Simulation summary

r2SCAN gives an H atom (neighbours In at 1.79 Å (which has 4 O), Zn at 1.88 Å (3 O); nearest O at 2.38 and 2.39 Å) at an O vacancy holding one H (charge -1; as H on metal; the missing O was bonded to 1 In, 2 Ga and 1 Zn; nearest metals Ga at 1.6 Å, Ga at 1.6 Å, Zn at 2.1 Å, In at 2.1 Å and In at 3.7 Å) in amorphous In-Ga-Zn-O (In:Ga:Zn = 2:1:1) (remark: such values missed their lab check, which had only other elements; a learned potential made the glass; it may ionize in a larger cell; metals trap two of the electrons, and in HSE06 such forms are almost never as stable as charge +1) a ²H quadrupole coupling constant C_Q of 0.068 MHz and a η (EFG) of 0.10.

PBEsol gives Zr impurity at the Σ7 (321)[-111] symmetric tilt grain boundary of face-centered cubic Cu (one solute atom per 0.96 nm²) (remark: only its sign in r2SCAN was checked against measurements) a change in Griffith work of interfacial separation per solute atom (Rice-Wang, negative if embrittling), solute at the energetically preferred site on either fracture surface of 0.79 eV.